{"compound": "the reaction BH3* → BH2* + H* on Mo(110) precovered with 23.2 B per nm²", "system": "1.12 nm² cell", "method": "rev-vdW-DF2", "stretched B-H bond length in the TS geometry (bond breaking) [Å]": 1.61, "ν_imag of the transition state (magnitude, slab frozen) [cm^-1]": 325, "transition-state net Bader charge of the adsorbate [e]": -0.18, "ZPE difference between transition state and initial state [eV]": -0.07}
{"compound": "RuAl", "space_group": "Pm-3m", "system": "P migration by the interstitial mechanism, under 1 bar of P2, as if the solution stayed dilute and no compound formed", "method": "RPBE + harmonic transition-state theory on rescaled r2SCAN geometries and vibrations", "remark": "not checked against measurements", "log10 permeability in atoms/(m·s) at 100 °C": -14.7, "log10 permeability in atoms/(m·s) at 400 °C": -0.4, "log10 permeability in atoms/(m·s) at 800 °C": 6.3}
{"compound": "amorphous InGaZnO4 with a low mass density of 5.53 g cm⁻³", "system": "Ga atom (with a share of the trapped electrons; neighbours O at 1.86, 1.87 and 1.88 Å; nearest metal Ga at 2.40 Å; 2.53 Å from the defect) at an O vacancy holding one H (charge -1; as H on metal; the missing O was bonded to 1 In and 2 Ga; nearest metals Ga at 1.6 Å, In at 2.1 Å, Ga at 2.5 Å, Zn at 3.4 Å and In at 3.5 Å)", "method": "r2SCAN", "remark": "not checked against measurements; a learned potential made the glass; metals trap two of the electrons, and in HSE06 such forms are almost never as stable as charge +1; includes a lasting rearrangement of the glass; without the cell's charged background, about 0.2 eV higher per unit of positive charge; with the core hole its sign may differ", "initial-state Ga 1s core-level binding energy shift relative to the Ga average in the defect-free film [eV]": -0.23, "initial-state contribution to the Ga 1s binding energy shift, referenced to the same atom with no defect present [eV]": 0.14}
{"compound": "otherwise clean Si(001)-2×1 under −3.0% in-plane strain", "system": "reaction SiH2Cl* → SiH2* + Cl* (decomposition of an adsorbed fragment; the group's Cl moves to a surface Si atom that is three or more bonds from its site, and its Si atom bonds to a surface Si atom that is two bonds from its site) at the two atoms of one dimer (Si-SiH2Cl and Si-Cl), periodic surface cell, 2.22 nm²", "method": "HSE06-D3(BJ)//r2SCAN+rVV10", "remark": "r2SCAN+rVV10 missed its lab check on barriers; a state with two lone dangling bonds may have a lower, spin-polarized form", "ΔE‡ [eV]": 0.48, "barrier for the reverse reaction [eV]": 0.99}
{"compound": "the gas-phase reaction Ir(CH2CHCHCH2)Cp → Ir(CH2CHCHCH2) + Cp", "method": "a collision-limit estimate on ωB97M(2)//PBE0-D3(BJ) with Lindemann falloff", "remark": "not checked against measurements", "log10 of the upper-bound first-order rate constant (s⁻¹) at 300 °C under 100 Pa of N2": -30.2}
{"compound": "gas-phase dissociation AlH2(nBu)⁻ → AlH2 + nBu⁻", "method": "ωB97M-V//ωB97X-D3(BJ)", "remark": "not checked against measurements", "energy change on dissociation at 0 K [eV]": 3.54}
{"compound": "a Si dangling bond (backed by two Si and one O) with added H near the interface of HfO2/nitrided SiO2 on Si(001)", "system": "0.4 Å into the Si from interface 1, the upper (001) face of Si against SiO2", "method": "HSE06", "remark": "one site in one model", "net spin polarization N↑ − N↓ in charge state 0 [μB]": 0.00}
{"compound": "aqueous-phase ligand substitution step [Zn(C2H3N3)(H2O)5]²⁺ + C2H3N3 ⇄ [Zn(C2H3N3)2(H2O)4]²⁺ + H2O", "system": "ligand, in any protonation state: 1,2,4-triazole", "method": "ωB97M-V/SMD//B3LYP-D4 with 12 explicit outer waters", "remark": "this method missed its lab check; the method's mean absolute error on like measurements is 1.8 log units", "log K for binding at 25 °C": -0.1, "standard molar Gibbs energy of reaction at 25 °C [kJ/mol]": 0.4}